Simulation summary

With GGA-PBEsol, we obtain for O substituting for S in MgCdZn2S4 (I-42m) (1 in 20) a substitution energy E_sub of -1.0 eV.
With r²SCAN+rVV10, we obtain for a sheet of NiCuS4 (C2/c) (1 layer) an average nearest-neighbor distance ⟨d_NN⟩ of 2.115 angstrom, a thickness d from the bottommost to the topmost atom of 2.289 angstrom, a unit cell dimension a of 5.265 angstrom and a unit-cell parameter b of 10.43 angstrom.
With HSE, we obtain for a neutral gold-on-zinc antisite defect (site 1 of 3) in La2AuZn4Al3 (P-4m2) (30-atom host supercell) an electronic density of states near the Fermi level (within about 0.4 eV) of 0.420 states/eV per atom.
Calculations on Ba8AuN2 (C2/m) with HSE yield a bulk modulus B of 8 GPa.
Calculations on iron on the phosphorus site in AgCu2PS4 (Pmn2_1) (substitution level 1/4) with r²SCAN+rVV10 yield a total spin magnetic moment of the cell of 3 μ_B and a largest local magnetic moment (spin contribution) of 3.154 μ_B.
With r²SCAN, we obtain for MgPbS2 (C2/m) a conduction-band effective mass of 0.32 m0.
With MS1, we obtain for chlorine on the sulfur site in Mg2CuInS4 (I-42m) (substitution level 1/16) a calculated largest gap near E_F of 0.772 eV and a calculated E_gap (HOMO-LUMO) of 0.000 eV.
With WC, we obtain for a slab model of the (100) surface of HfO2 (thickness ≈ 7 Å) an ionization potential (IP) of 5.8 eV.
Calculations on a sheet of InSe with GGA-PBEsol yield a hole effective mass (harmonic mean over directions) of 3.980 m0.
With rev-vdW-DF2, we obtain for sulfur on the nitrogen site (site 2 of 2) in TaCrN (P31m) (substitution level 1/9) an electronic density of states near the Fermi level (within about 0.4 eV) of 0.708 states/eV per atom.
Calculations on a slab model of the (11-20) surface of Ir2CoAl (t ≈ 8 Å, outermost Al atoms replaced with Zn) with r²SCAN yield an electronic density of states near the Fermi level (within about 0.2 eV) of 0.784 states/eV per atom, a spin polarization near the Fermi level of -8.94 % and a largest local magnetic moment (spin contribution) of 2.024 μ_B.
With MACE-MPA-0 (machine-learned potential), we obtain for thallium on the gallium site in Ba5Ga2Al3Sn (P-6m2) (substitution level 1/6) a substitution energy E_sub of 0.3 eV.
With HSE, we obtain for the (11-20) surface of HgZn3S3Te (P3m1) (8.0 Å film) an E_vac − E_CBM of 3.8 eV.
Calculations on Ni4AuIn (F-43m) with r²SCAN (remark: not the ground state; doubtful) yield an electronic density of states near the Fermi level (within about 0.4 eV) of 0.997 states/eV per atom.
With GGA-PBEsol, we obtain for Zr4Sn2CN (P-3m1) an electronic density of states near the Fermi level (within about 0.4 eV) of 0.404 states/eV per atom.
With HISS, we obtain for I substituting for At (site 1 of 4) in CdAt3 (C2) (1 in 24) a calculated largest gap near E_F of 2.616 eV and a calculated E_gap (HOMO-LUMO) of 2.616 eV.